DFT results

## monoclinic LaPd₄Zn₈ [No. 12], cadmium substituting for zinc (Cd_Zn) (14-fold site), substituted fraction x = 1/16
HSE06 results
D(E) averaged from about 0.4 eV below to about 0.4 eV above E_F: 0.391 states/eV per atom

## tetragonal Nb₅RhTa₂ [No. 139], neutral tantalum vacancy (V_Ta), 32-atom supercell, referenced to the pure elements
PET-OMat-S (machine-learned potential) results
formation energy: 2.95 eV

## monoclinic MgSSe₅Zn₅ [No. 8], neutral selenium vacancy (V_Se) (site 3 of 5), calculated in a cell of 36 atoms
PBEsol results
computed largest spacing between adjacent energy levels near the Fermi level: 1.768 eV
computed highest occupied to lowest unoccupied eigenvalue gap: 1.768 eV

## tetragonal In₆Pd [No. 123]
r2SCAN+SOC results
D(E) averaged from about 0.4 eV below to about 0.4 eV above E_F: 0.429 states/eV per atom

## trigonal PtSSe₃Sn [No. 156], neutral tin vacancy (V_Sn), calculated in a cell of 24 atoms
r2SCAN+D3(BJ) results
mean outward relaxation of the nearest neighbours around the defect: -0.006 angstrom
maximum host-atom displacement Δr_max: 0.160 angstrom

## MgHgZnTe3 [Cm], (010) surface, 6.7 Å film
HSE06 results
ionization potential: 5.76 eV

## Li2MgRuO4 [P2/m], neutral Mg-on-Li antisite (site 1 of 2), 32-atom cell
r2SCAN results
mean outward relaxation of the nearest neighbours around the defect: -0.065 angstrom
maximum host-atom displacement Δr_max: 0.081 angstrom

## orthorhombic Hf₂MoSi₂Ta [No. 31], neutral hafnium vacancy (V_Hf) (9-fold site), calculated in a cell of 24 atoms
r2SCAN+D3(BJ) results
D(E) averaged from about 0.4 eV below to about 0.4 eV above E_F: 0.438 states/eV per atom

## Zr2Ti2CN3 [R3m], (11-20) surface, 6.3 Å film
PBEsol results
surface energy: 3.01 J/m2

## cubic Al₁₂W [No. 204], strontium substituting for tungsten (Sr_W), substituted fraction x = 1/4
PBEsol results
ΔE_sub: 4.10 eV

## Hf3Zr2S5Se5 [Cm]
r2SCAN+rVV10 results
remark: doubtful
electron effective mass: 0.56 m0

## orthorhombic C₂NTi₃ [No. 71], (010) face, 6.4 Å thick film
r2SCAN results
D(E) averaged from about 0.2 eV below to about 0.2 eV above E_F: 0.258 states/eV per atom